Calculated properties

DFT-r2SCAN gives intermetallic BaAg2Pb2 in I4/mmm a net moment of 0.0 μB per atom. optB86b-vdW predicts that TmO(OH) in Pmn21 (remark: 4f moments left out) has a net moment of 0.0 μB per atom. DFT-r2SCAN gives KCo2S2 in I4/mmm (remark: the magnetic order is undecided) a net moment of 0.0 μB per atom. r2SCAN+rVV10 predicts that intermetallic Gd5CuBi3 in P63/mcm has a net moment of 4.4 μB per atom. DFT-r2SCAN gives TaRe in Pm-3m a net moment of 0.0 μB per atom. r2SCAN+rVV10 predicts that LiNbN2 in Pc has a net moment of 0.0 μB per atom. DFT-r2SCAN predicts that intermetallic YPd5Al2 in I4/mmm has a net moment of 0.0 μB per atom. DFT-PBE predicts that CaSnTe2 (calcium tin telluride) in P4/mmm has a net moment of 0.0 μB per atom. DFT-r2SCAN predicts that Ag2Al4Te7 (silver aluminum telluride) in C2 has a net moment of 0.0 μB per atom. r2SCAN+rVV10 predicts that BaLa4NiSe4 (barium lanthanum nickel selenide) in R-3m has a net moment of 0.0 μB per atom. DFT-r2SCAN gives HfVN (hafnium vanadium nitride) in P4/nmm a net moment of 0.0 μB per atom. DFT-r2SCAN predicts that Al2Si3O8F2 in P1 has a net moment of 0.0 μB per atom. r2SCAN+U predicts that CrBr3 (chromium bromide) in Pm-3m has a net moment of 0.0 μB per atom. As measured, CrBr3 (phase not stated) has a saturation moment per atom of 0.75 μB (single crystal, 4.2 K, saturation magnetisation). DFT-PBE gives DySF in Pnma (remark: 4f moments left out) a net moment of 0.0 μB per atom. DFT-r2SCAN predicts that Rb2Cd2O3 in P21/c has a net moment of 0.0 μB per atom. DFT-r2SCAN predicts that KTaO3 in R-3 has a net moment of 0.0 μB per atom. DFT-PBE predicts that LaBiSe3 (lanthanum bismuth selenide) in R3m has a net moment of 0.0 μB per atom. vdW-DF3-opt2 predicts that BiTeI in Pnma has a net moment of 0.0 μB per atom. DFT-r2SCAN gives LiPt2P in Fm-3m a net moment of 0.0 μB per atom. r2SCAN+U predicts that MnO(OH) in Fdd2 has a net moment of 0.0 μB per atom. r2SCAN+U gives ZnMnCrO4 (zinc manganese chromium oxide) in C2/c a net moment of 0.0 μB per atom. DFT-r2SCAN predicts that BaRu2O6 (barium ruthenium oxide) in P-31m has a net moment of 0.7 μB per atom. HSE06+D3 predicts that NaAuCl2 in C2/m has a net moment of 0.0 μB per atom. DFT-r2SCAN gives Mg2Zn5Te7 (magnesium zinc telluride) in I-4m2 a net moment of 0.0 μB per atom.